According to r²SCAN+rVV10, the etch step (*O)2GeF2 + HF(g) + H2O(g) → (*O)GeF3 + *OH + H2O(g) (HF breaking the Ge-O back bond, with H2O as the proton's relay; once the site has reacted with 1 HF; Ge in place of the reacting Si atom) on α-cristobalite SiO2(101) surface with 4.9 single silanols/nm² (1.63 nm² supercell) (remark: not checked against measurements) has an energy of co-adsorption of both molecules prior to reaction (exothermic negative) of -1.56 eV, an energy of the separated products relative to the separated reactants of -0.32 eV, a reaction energy before product desorption (relative to isolated reactants) of -1.00 eV and a desorption energy E_des of the volatile product of 0.67 eV.
At the rev-vdW-DF2 level, an isolated Ge atom adsorbed on a bare, distorted cubic TaN(100) slab (remark: a soft, vacancy-free slab, unlike the real crystal) shows a shortest distance to an N atom at the transition state of the lowest-barrier hop of 2.67 Å, a Δz from the clean surface's topmost atom, at the saddle point of the hop with the lowest activation energy of 1.75 Å, a QTAIM (Bader) charge at the saddle point of the lowest-barrier hop of -0.13 e and an abs(μ_spin) on the adatom (Hirshfeld, easiest-hop saddle) of 0.00 μ_B.
At the HSE06 ΔSCF on r²SCAN geometries level, the W(Hf)–La(Hf) complex in monoclinic hafnium oxide (charge +1, atom: W with 7 O at 1.86 to 2.24 Å, part of the defect) (remark: such values missed their lab check, which had only other elements) shows a ΔE_B(W 4f) relative to W_Hf (q = +2) of -0.36 eV.
At the ωB97M-V/SMD//B3LYP-D4 level, the first transition state in the aqueous cleavage of the Si-O bond of Si(OH)3-OB(OH)3⁻ (a cluster model of borosilicate glass) by HF with HCl (3 further explicit waters, etchant at 1 mol/L, its parts already together, associative path; at this point: Si-F forms) shows a Wiberg bond index of the Si–O bond to the leaving group of 0.71, an IAO atomic charge at the Si centre of 1.90 e, an IAO charge q(O) of the leaving atom of -0.89 e and a Wiberg bond index of the forming Si–F bond of 0.25.